- RbGeF₂Cl (P2₁/m), (010)-oriented surface, 9.0 Å thick layer: HISS theoretical direct band gap 5.188 eV